Simulation summary

Compound & Space group & System & Theory & Remark & Result \\
\hline
cubic W & #229 & Br trapped at a vacancy, relative to the vacancy-free host, Br adjacent to 14 W, HBr as Br source and H₂ as by-product & PBEsol on rescaled r²SCAN geometries & not checked against measurements & energy of solution ΔE_sol (ZPE not included) 4.54 eV; solution energy with zero-point vibrational energy (ZPVE) evaluated at the r2SCAN level 4.52 eV \\
sublimation 1/2 Ga2(C2H4S2)2(Me)2(s) → GaC3H7S2(g) (C2H4S2 has SMILES [S-]CC[S-]) & - & molecular solid crystallizing in P1̄, primitive cell containing 1 formula unit & rev-vdW-DF2 & this method missed its lab check on differences between like compounds; probably too high, as the crystal has no thermal expansion or disorder; a free molecule has an imaginary mode & sublimation entropy ΔS_sub at 298 K and 1 bar 207 J/(mol K) \\
alpha-Al₂O₃ & #167 & substitutional Re on the Al site, orientation-averaged, defect charge +1, spin moment 3 μB, concentration 1·10²⁰ cm⁻³, neglecting scattering by free electrons and holes & r²SCAN + T-matrix and Boltzmann transport & this method missed its lab check on dopants that give free carriers; the defect's scattering is probably a little low; leaves out scattering by the defect's spin or reorientation; may not be converged in the phonon mesh & thermal conductivity (lattice part, 200 K) 38.9 W/m·K; thermal conductivity (lattice part, 400 K) 19.8 W/m·K; thermal conductivity (lattice part, 600 K) 13.9 W/m·K \\
CCl₂I⁻ formation by electron attachment to gas-phase CCl₃I with loss of a neutral chlorine atom & - & - & r²SCAN-D4//ωB97X-D3(BJ) & not checked against measurements & 0 K thermochemical threshold energy 0.56 eV \\
added Ir atom in a-Cu₅₀Ta₅₀ & - & relaxation started from the biggest holes in the network, averaged over sites & RPBE on r²SCAN geometries & the same calculation in r2SCAN missed its lab check; a learned potential made the glass; other atoms move most in some hops; single hops understate the barrier to diffusion & smallest single-jump activation barrier 1.39 eV \\
clean Ir(111) surface & - & C atom (in C2H6B; bonded to 3 H and B, and to Ir of the surface) of reacted BMe3 (split into C2H6B (on Ir) and CH3 (on Ir)), at a coverage of 0.98/nm² & RPBE ΔSCF on r²SCAN+rVV10 geometries & not checked against measurements; other products may be lower & core-level C 1s binding-energy shift (relative to C bonded to 3 H and B in gaseous BMe3, after adding the adsorbate-free surface's work function) -1.00 eV \\
freestanding ZrO₂ membrane with (110) faces and 4 cation layers, derived from the centrosymmetric Pbcn polymorph & - & hkl in the 5.0 × 5.6 × 5.2 Å cell setting, 3 H₂O/39 Å² adsorbed on each face & one-shot HSE06 on r²SCAN+rVV10 orbitals and geometries & not checked against measurements; the Pbcn crystal isn't quite a minimum; it may have no barrier to the lower form; some molecules are loosely bound and turn easily; sensitive to the arrangement of H; only metastable; the k-mesh can miss a band edge & Eea relative to the bulk conduction-band edge (mean of both sides) 1.75 eV \\
CH₃CH₂C* → CH₃CHC* + H* step on ruthenium/silicon-terminated CsCl-type RuSi(110) & - & - & rev-vdW-DF2 & not checked against measurements & reaction energy for separately adsorbed reactants and products -0.01 eV \\
substrate-free Hf₀.₅Zr₀.₅O₂ film 6 cation layers thick, cut parallel to the (110) plane of the tetragonal P42/nmc crystal & - & 2 H₂O adsorbed on each side of the slab per 26 Å² cell, Hf and Zr on alternating planes, indexed to a 3.6 × 3.6 × 5.2 Å bulk cell & one-shot HSE06 on r²SCAN+rVV10 orbitals and geometries & not checked against measurements & ΔE_bulk of the parent phase relative to the m-phase (P21/c) 125.9 meV per cation \\
Cu-substituted hexagonal MoSi₂(101̄1) (one Mo site, 2.4 Å below the Si-terminated surface) & - & - & r²SCAN+rVV10 on rescaled rev-vdW-DF2 geometries & the same calculation in rev-vdW-DF2 missed its lab check on pure metals & substitution energy of Cu for Mo relative to bulk Cu and bulk Mo 2.26 eV; E_segr from a like site at 4.6 Å depth to this site (negative if exothermic) -0.73 eV \\
amorphous In-Ga oxide (In:Ga = 1:2) & - & H atom (neighbours Ga at 1.68 Å (which has 4 O), Ga at 1.80 Å (4 O); nearest O at 2.34 and 2.43 Å) at an O vacancy holding one H (charge -1; as H on metal; the missing O was bonded to 4 Ga; nearest metals Ga at 1.7 Å, Ga at 2.0 Å, Ga at 2.2 Å, Ga at 2.2 Å and Ga at 3.3 Å) & LAK on r²SCAN geometries & such values missed their lab check, which had only other elements; a learned potential made the glass; it may ionize in a larger cell; metals trap two of the electrons, and in HSE06 such forms are almost never as stable as charge +1 & C_Q (e²qQ/h) of ²H -0.045 MHz; quadrupolar asymmetry parameter ηQ 0.85 \\
Ru substituting for Co at the Σ11 (113)[1-10] symmetric tilt grain boundary in fluorite CoSi2 & - & 1.07 solute atoms per nm² & r²SCAN & not checked against measurements & segregation energy from the same sort of site in bulk CoSi₂ (negative if bound) at the most stable site -1.47 eV \\
3C-SiC & F-43m & vacancy of C next to interstitial H, in its lowest form at each charge & r²SCAN & not checked against measurements & P_min (q = 0), lowest principal value of the elastic dipole tensor Pij (P > 0 for expansion) -11.1 eV; intermediate eigenvalue of the elastic dipole tensor in charge state 0 (positive for lattice expansion) 7.1 eV; maximum eigenvalue of the elastic dipole tensor Pij for q = 0 (positive = expansive) 10.5 eV \\
the gas-phase dissociative ionization e⁻ + IF5 → IF4 + F⁺ + 2 e⁻ & - & - & r²SCAN-D4//ωB97X-D3(BJ) & not checked against measurements & 0 K thermochemical threshold energy 21.27 eV \\
amorphous C₉₆H₅₄ (a-C:H, [H] = 36 at.%) & - & one Kr atom, energetically preferred site in one glass model, centered 2.38 Å from the nearest atom of the unperturbed network, closest approach Kr–H at 2.60 Å & rev-vdW-DF2 on r²SCAN+rVV10 geometries & not checked against measurements; the glass is a bond-switching model & insertion energy (from the gas phase, negative when bound) 0.19 eV \\
elementary step SiF₃* + * → SiF₂* + F* on Rh(111) & - & - & harmonic transition-state theory on rev-vdW-DF2 & this method missed its lab check on barriers & log10 of the forward rate coefficient in s⁻¹ at 200 °C -1.2; log10 of the forward rate coefficient in s⁻¹ at 300 °C 1.3; log10 of the forward rate coefficient in s⁻¹ at 400 °C 3.0; base-10 logarithm of the per-site reverse rate constant in s⁻¹ at 300 °C and unit coverages 9.7 \\
bare rutile SnO2(110) & - & reaction Sn(CH3COO)2* + CH3COOH(g) → Sn(CH3COO)3* + H* (on O) at a top Sn atom (originally bonded to 5 O), 1.29 nm² cell & r²SCAN+rVV10 & not checked against measurements; a state may be metastable; sensitive to the slab's thickness & energy of reaction for ligand uptake -1.10 eV \\
amorphous SiO₂ surface bearing 4.1 OH groups per nm² & - & reaction [C4H9O3P]H* + RuCp2 → [C4H9O3P]Ru(C5H5)* + CpH (RuCp2 = bis(cyclopentadienyl)ruthenium) at a full inhibitor layer of butylphosphonic acid (bound by BuPO3H2 + OH* → PC4H10O3* + H2O; 3.4 per nm²), 1.45 nm² of surface per supercell & r²SCAN+rVV10 & one patch of a glass that a learned potential made; the slab has a lower form & transition-state Bader charge of the reacting H atom 0.54 e; transition-state Bader charge of the reacting O atom -1.45 e; transition-state Bader charge of the reacting Ru atom 0.85 e; transition-state Bader charge of the reacting C atom -0.22 e \\
gas-phase reaction AsH2(tBu) → AsH3 + Me2C=CH2 & - & - & r²SCAN-D4//PBE0-D3(BJ) & not checked against measurements & enthalpy of reaction at 298 K 80.1 kJ mol⁻¹ \\
TiN & Fm-3m & Si on Ti's site & r²SCAN & not checked against measurements & solution energy of Si relative to bulk Si and bulk Ti 3.95 eV \\
N on O's site in amorphous InGaZnO4 of low density (5.53 g/cm³) & - & at an O site originally bonded to Ga at 1.88 Å, Zn at 1.99 Å, Ga at 2.02 Å, In at 2.31 Å, Fermi level at the conduction band minimum, against ½N2 and ½O2 & r²SCAN & a learned potential made the glass; not checked against measurements, and a related check on crystals missed; a single hole may be bound too weakly; one site in one model & E^f (q = 0) 4.72 eV \\
gaseous Rh(SiH2Cl)(PF3)2 & - & - & ωB97X-D3(BJ) & - & permanent dipole moment 1.39 D \\
short-circuited V/KNbO₃/V heterostructure (tetragonal P4mm film, all layers (001)-oriented) & - & 17 cation planes thick, ending in NbO2, bcc V strained to fit the film, abrupt single-domain model, planes counted from the interface that the polarization points away from & r²SCAN+rVV10 & not checked against measurements; the electrode is strained by up to 5.8% & out-of-plane polar cation–anion displacement δz in cation plane 7 0.12 Å; out-of-plane polar cation–anion displacement δz in cation plane 8 0.07 Å; out-of-plane polar cation–anion displacement δz in cation plane 9 0.12 Å; out-of-plane polar cation–anion displacement δz in cation plane 10 0.07 Å; out-of-plane polar cation–anion displacement δz in cation plane 11 0.12 Å; out-of-plane polar cation–anion displacement δz in cation plane 12 0.07 Å \\
phosphosilicate glass with one P to eight Si (modelled as Si32P4O74) & - & reaction Si-O + H2O → Si-OH + H-O of one molecule with one Si-O bond, at one 1.62 Å bond picked for a low transition state, with the attacked Si bonded to 4 O, and the leaving O to 2 Si at an angle of 132° to the bond & r²SCAN+rVV10 & barely checked against measurements; the glass is a bond-switching model; probably about 0.2 eV too low, to judge by coupled cluster on molecules & transition-state energy relative to the gas-phase molecule and pristine glass 0.20 eV; Ea (from the molecule's lowest state next to the bond) 0.83 eV \\
aqueous [Sn(NH3)(H2O)5]²⁺ & - & distorted pentagonal pyramidal, singlet & ωB97M-V/SMD//B3LYP-D4 with no outer waters & - & net atomic charge of tin from intrinsic atomic orbitals 1.16 e; intrinsic atomic orbital charge on the ammonia ligand 0.28 e; mean IAO fragment charge per aquo ligand 0.11 e; IAO charge on the most positive H 0.427 e \\
wurtzite OZn & - & F–vacancy defect pair (F_O–V_Zn), charge 0, spin 1/2, about C1 symmetry, nucleus: O with 3 Zn at 1.89 Å, 3.53 Å from the atom with the most spin & r²SCAN on HSE06 geometries & in a test radical the isotropic part was over 25% off the all-electron value & ¹⁷O isotropic hyperfine coupling constant -10.2 MHz; ¹⁷O anisotropic hfi parameter (A∥ − a)/2 -11.6 MHz \\
reaction SiH2Cl* → SiH2* + Cl* on Si-terminated ZrSi2(021) (axes c < a < b) & - & - & RPBE//rev-vdW-DF2 & the barrier may be too low, as DFT didn't follow the whole path & energy barrier for the surface reaction from the adsorbed initial state 0.52 eV \\
Ta in place of Hf paired with N in place of O at the 180° domain wall on (010) in polar orthorhombic (Pca21) HfO2 & - & sign change of the tetragonal order parameter at a locally Pbca wall, polar sheets in register, charge 0 defect at (x, y, z) = (0, 0, 0) and (0.25, -0.25, 0.25) of the nonpolar parent cell, 3-fold O site, one such defect every 53 Å² of wall, O crosses the metal plane during wall migration & r²SCAN+rVV10 & not checked against measurements & Ea for the wall step through the defect, easier direction 0.835 eV; energy barrier for the domain wall to step through the defect in the harder direction 0.937 eV; overall migration barrier of the domain wall past the defect in the easier direction 0.911 eV; maximum cumulative energy rise as the domain wall passes the defect, harder direction 0.937 eV; pristine-wall migration barrier for the same area of wall 0.826 eV \\
CaZn2Al2 & I4/mmm & (110) top surface, current along [1-10], single crystal with fully diffuse surfaces & r²SCAN + a Boltzmann size-effect model & not checked against measurements; its bulk resistivity comes from a calculation that missed its lab check & 295 K resistivity of a 5 nm-thick film 19.2 μΩ·cm; 295 K resistivity of a 10 nm-thick film 13.6 μΩ·cm; 295 K resistivity of a 20 nm-thick film 10.6 μΩ·cm \\
gaseous TiCl2Br2⁺ & - & doublet, cation of: dibromodichlorotitanium & ωB97X-D3(BJ) & - & stockholder (Hirshfeld) charge on Ti 0.50 e; Hirshfeld (stockholder) charge of each Cl atom 0.03 e; Hirshfeld (stockholder) charge of each Br atom 0.22 e; Hirshfeld spin density on Ti -0.02; integrated spin density on each Cl atom (Hirshfeld partitioning) 0.01; integrated spin density on each Br atom (Hirshfeld partitioning) 0.51 \\
zinc-blende GeSi & - & substitutional Ru on the Ge site, modeled as ordered, uncharged defects at 1E20/cm³ & PBEsol (partly with r²SCAN force constants) + T-matrix and Boltzmann transport & the same calculation in r2SCAN missed its lab check; from a small supercell, whose images affect the defect strongly; the real, disordered material conducts heat much less well & average phonon-defect relaxation rate 1/τ at 0.5 THz, mass mismatch only 0.0019 ns⁻¹; average phonon-defect relaxation rate 1/τ at 1 THz, mass mismatch only 0.035 ns⁻¹; average phonon-defect relaxation rate 1/τ at 1.5 THz, mass mismatch only 0.25 ns⁻¹; average phonon-defect relaxation rate 1/τ at 2 THz, mass mismatch only 2.0 ns⁻¹; average phonon-defect relaxation rate 1/τ at 3 THz, mass mismatch only 12 ns⁻¹; average phonon-defect relaxation rate 1/τ at 4 THz, mass mismatch only 8.6 ns⁻¹ \\
amorphous In-Ga-Zn oxide (In:Ga:Zn = 4:2:3) & - & In atom (bonded to 5 O at 2.07 to 2.30 Å), defect-free, quenched sample 5 & HSE06 on r²SCAN geometries & such values missed their lab check, which had only other elements; a learned potential made the glass & nuclear quadrupole interaction constant C_Q(¹¹⁵In) 323 MHz \\